Simulation summary

slab model of the orthorhombic Pca21 HfO₂ (110) surface (free-standing, 8 cation layers), polar axis c, with 1 HF taken up on each face per 36 Å² cell by HSE06 on r²SCAN+rVV10 geometries (remark: not checked against measurements) => surface energy (mean of both faces, relative to the crystal and free HF at 0 K) 0.46 J/m², energy relative to the bulk monoclinic (P21/c) phase and free HF at 0 K 202.0 meV per cation, energy of the crystal that it was cut from relative to the bulk monoclinic (P21/c) phase 72.4 meV per cation, energy change from the bare film (per HF taken up, negative if favorable) -2.755 eV